First-principles data

the CpRu(CO)2Me/O2/H2 thermal ALD process for Ru on Ru(0001) (doses: 10 Pa for 2 s then 100 Pa for 10 s then 100 Pa for 10 s, with 5 s purges) was studied in a mean-field microkinetic model on r²SCAN+rVV10//rev-vdW-DF2 (worse than guessing on published processes) (remark: this model missed its lab check; the model has no sink for the precursor's carbon, so any that stays limits growth; no growth of Ru, with solid C favoured; that may be false, as this functional puts deposition too far uphill), where its net growth per cycle (GPC) of Ru at 200 °C equals 0.00 atoms/nm².